Within r2SCAN, CaAl₄ intermetallic in I4/mmm is found to have an absorption cross section per unit volume of a small sphere in water from 400 to 700 nm of 7.6 μm²/μm³ and an absorption cross section per unit volume of a small sphere in water from 700 to 1350 nm of 4.5 μm²/μm³.
Within r2SCAN, Y₂AuAs (yttrium gold arsenide) in Cmcm is found to have an absorption cross section per unit volume of a small sphere in water from 400 to 700 nm of 17 μm²/μm³ and an absorption cross section per unit volume of a small sphere in water from 700 to 1350 nm of 9.0 μm²/μm³.
EuRh₂P₂ (europium rhodium phosphide) in I4/mmm was studied in r2SCAN, where its absorption cross section per unit volume of a small sphere in water from 400 to 700 nm equals 17 μm²/μm³ and its absorption cross section per unit volume of a small sphere in water from 700 to 1350 nm equals 5.6 μm²/μm³.
Within r2SCAN, Ti₂Pd₃Cu₃ intermetallic in R32 is found to have an absorption cross section per unit volume of a small sphere in water from 400 to 700 nm of 10 μm²/μm³ and an absorption cross section per unit volume of a small sphere in water from 700 to 1350 nm of 2.6 μm²/μm³.